First-principles data

| crystal | symmetry | system | theory | remark | result | experimental value |
|---|---|---|---|---|---|---|
| CoBaC2O6 | R-3m | magnetic moments reversed on every other (0001) plane | r2SCAN | - | volume 12.2 Å³ per atom | - |
| Ag3PO4 | P-43n | +0.75% biaxial strain in the (001) plane | HSE06 | - | onset of strong absorption (10 per μm) 5.163 eV; reflectance at 589 nm 8.650 %; refractive index at 589 nm 1.833; extinction coefficient at 589 nm 0.009; refractive index at 193 nm 2.160; extinction coefficient at 193 nm 0.456 | unstrained Ag3PO4 (cubic H2_1, P-43n): refractive index = 1.975 (at 589 nm) |
| Pt4Ir3Mo | I4/mmm | - | r2SCAN-L | - | density of states within about 0.2 eV of the Fermi level 1.206 states/eV per atom | - |
| PdIrCa | Imma | - | r2SCAN | - | density of states within about 0.2 eV of the Fermi level 0.525 states/eV per atom | - |
| Nb3TiCN3 | P3m1 | (0001)-plane biaxial strain: -0.8% | PBEsol | - | volume 10.4 Å³ per atom | - |
| TaCdCu | P4/nmm | - | PET-OMat-S (machine-learned potential) | - | elastic constant C11 179.7 GPa; elastic constant C12 86.44 GPa; elastic constant C13 75.59 GPa; elastic constant C33 124.0 GPa; elastic constant C44 32.95 GPa | - |
| In2Cu2MgS5 | Cc | - | PET-OMat-S (machine-learned potential) | - | volume 22.0 Å³ per atom | - |
| Hg2AuAg3O8 | P-1 | -1% strain applied along the [100] axis | r2SCAN | - | energy relative to the unstrained cell 0.448 meV/atom; uniaxial stress, positive in tension -0.947 GPa | - |
| InSc3Se3S3 | R3 | - | HSE06 | - | calculated smallest direct gap 2.561 eV | - |
| TaRb2Br6 | Fm-3m | - | PBEsol | - | density of states within about 0.2 eV of the Fermi level 0.909 states/eV per atom; shear modulus (Hill average) 7.29 GPa; Young's modulus (Hill average) 18.56 GPa; elastic constant C11 20.31 GPa; elastic constant C12 10.32 GPa; elastic constant C44 9.38 GPa | - |
| IrCoTa2Ge2 | Pmc2_1 | - | r2SCAN | doubtful: the average over energy may be far from the value at the Fermi level itself, and can even change the other way | density of states within about 0.4 eV of the Fermi level 0.387 states/eV per atom | - |
| BiCa2NaO5 | Immm | - | LDA | doubtful: it includes the strain energy of another functional's geometry | formation energy -2.01 eV per atom | - |